PET-OMAD-S (machine-learned potential) gives TiWRu6 (space group P4/mmm) an elastic stiffness coefficient c<sub>44</sub> of 158.3 GPa, a Poisson's ratio (Hill) of 0.305, an isotropic aggregate V<sub>P</sub> of 5.952 km s⁻¹, an isotropic aggregate V<sub>S</sub> of 3.151 km s⁻¹ and a Debye temperature Θ<sub>D</sub> from the average sound velocity of 436.7 K.
PET-OMat-S+D3(BJ) (machine-learned potential) gives rhombohedral ordered Cd<sub>0.2</sub>Hg<sub>0.2</sub>Zn<sub>0.6</sub>S (space group R3m) an elastic stiffness coefficient c<sub>44</sub> of 22.16 GPa, a Poisson's ratio (Hill) of 0.337, an isotropic aggregate V<sub>P</sub> of 4.407 km s⁻¹, an isotropic aggregate V<sub>S</sub> of 2.186 km s⁻¹ and a Debye temperature Θ<sub>D</sub> from the average sound velocity of 261.6 K.
PBEsol predicts that trigonal ordered Rb<sub>0.5</sub>Cs<sub>0.5</sub>CdAs (space group P-3m1) has an elastic stiffness coefficient c<sub>44</sub> of 11.98 GPa, a Poisson's ratio (Hill) of 0.242, an isotropic aggregate V<sub>P</sub> of 3.186 km s⁻¹, an isotropic aggregate V<sub>S</sub> of 1.860 km s⁻¹ and a Debye temperature Θ<sub>D</sub> from the average sound velocity of 191.9 K.
SevenNet-0 (machine-learned potential) gives CoRh2Pt (space group I-4m2) an elastic stiffness coefficient c<sub>44</sub> of 105.9 GPa, a Poisson's ratio (Hill) of 0.371, an isotropic aggregate V<sub>P</sub> of 4.981 km s⁻¹, an isotropic aggregate V<sub>S</sub> of 2.257 km s⁻¹ and a Debye temperature Θ<sub>D</sub> from the average sound velocity of 315.7 K.
PET-MAD-S 1.6 (machine-learned potential) gives tetragonal SnZr<sub>2</sub>Mg (space group P4/mmm) an elastic stiffness coefficient c<sub>44</sub> of 64.90 GPa, a Poisson's ratio (Hill) of 0.301, an isotropic aggregate V<sub>P</sub> of 4.717 km s⁻¹, an isotropic aggregate V<sub>S</sub> of 2.517 km s⁻¹ and a Debye temperature Θ<sub>D</sub> from the average sound velocity of 300.1 K.
SevenNet-0 (machine-learned potential) gives trigonal ZnBa<sub>2</sub>H<sub>6</sub> (space group P-3m1) an elastic stiffness coefficient c<sub>44</sub> of 12.95 GPa, a Poisson's ratio (Hill) of 0.301, an isotropic aggregate V<sub>P</sub> of 3.694 km s⁻¹, an isotropic aggregate V<sub>S</sub> of 1.972 km s⁻¹ and a Debye temperature Θ<sub>D</sub> from the average sound velocity of 272.3 K.
PBEsol gives rhombohedral NaClF<sub>6</sub> (space group R-3) an elastic stiffness coefficient c<sub>44</sub> of 9.54 GPa.
PET-OMat-S (machine-learned potential) gives LiPtH (space group P4/mmm) an elastic stiffness coefficient c<sub>44</sub> of 29.22 GPa, a Poisson's ratio (Hill) of 0.296, an isotropic aggregate V<sub>P</sub> of 3.935 km s⁻¹, an isotropic aggregate V<sub>S</sub> of 2.118 km s⁻¹ and a Debye temperature Θ<sub>D</sub> from the average sound velocity of 323.2 K.
EAM (force field) predicts that tetragonal MoTa<sub>4</sub> (space group I4/m) has an elastic stiffness coefficient c<sub>44</sub> of 92.27 GPa, a Poisson's ratio (Hill) of 0.334, an isotropic aggregate V<sub>P</sub> of 4.438 km s⁻¹, an isotropic aggregate V<sub>S</sub> of 2.216 km s⁻¹ and a Debye temperature Θ<sub>D</sub> from the average sound velocity of 285.1 K.
Stillinger-Weber (force field) gives rhombohedral ordered Cd<sub>0.6</sub>Hg<sub>0.4</sub>S<sub>0.2</sub>Se<sub>0.8</sub> (space group R3m) an elastic stiffness coefficient c<sub>44</sub> of 24.08 GPa, a Poisson's ratio (Hill) of 0.287, an isotropic aggregate V<sub>P</sub> of 3.693 km s⁻¹, an isotropic aggregate V<sub>S</sub> of 2.019 km s⁻¹ and a Debye temperature Θ<sub>D</sub> from the average sound velocity of 222.7 K.
MACE-MPA-0 (machine-learned potential) predicts that tetragonal HgNa<sub>2</sub>SiTe<sub>4</sub> (space group I-42m) has an elastic stiffness coefficient c<sub>44</sub> of 3.75 GPa and a Poisson's ratio (Hill) of 0.381.
SevenNet-l3i5 (machine-learned potential) gives tetragonal Ni<sub>2</sub>ZrMg (space group P4/mmm) an elastic stiffness coefficient c<sub>44</sub> of 44.38 GPa, a Poisson's ratio (Hill) of 0.328, an isotropic aggregate V<sub>P</sub> of 4.808 km s⁻¹, an isotropic aggregate V<sub>S</sub> of 2.435 km s⁻¹ and a Debye temperature Θ<sub>D</sub> from the average sound velocity of 322.9 K.